Simulation summary

* cobalt disilicide (Fm3̄m, no. 225), (111) cleavage through a layer of substitutional F on Si sites, fluorite-type structure, 2.05 F per nm² (1 per 4 primitive surface cells), charge-neutral cell, cleaved between atomic planes 1.53 Å apart, Si-terminated on both sides: r2SCAN+rVV10 on r2SCAN geometries (remark: not checked against measurements) change in the rigid work of separation per F atom (from the pure crystal's) -1.79 eV, peak traction (in rigid separation, estimated at r2SCAN's peak opening) 26.7 GPa, relative change in the peak traction (from the pure crystal's, estimated at r2SCAN's peak opening) -16.1 %